Crystal; Functional; Remark; Calculated gap without tail states [eV]
a-As49Ge8Se43; HSE06; a learned potential made the glass; 2.068
a-As10Ge32Te58; HSE06; a learned potential made the glass; 1.272
a-As22Ge16S20.1Se32.9Si9; r2SCAN+D3; a learned potential made the glass; 1.722
amorphous Ge32Si20Sb5Te31S12; HSE06; a learned potential made the glass; 1.564
a-As27Ge9Te64; HSE06; a learned potential made the glass; 1.335
a-Sb11Si12Te77; HSE06; a learned potential made the glass; 1.311
a-Ge20S40.9Si19Te20.1; r2SCAN+D3; a learned potential made the glass; 1.755
a-Ga7Sb20Se15.3Te57.7; HSE06; a learned potential made the glass; 1.302
a-Ga8Ge12Te80; HSE06; a learned potential made the glass; 1.226
amorphous Ge39Se30.5Te30.5; HSE06; a learned potential made the glass; 1.513
a-As59S41; HSE06; a learned potential made the glass; 2.277
a-Ga13Ge37S37.5Te12.5; HSE06; a learned potential made the glass; 1.927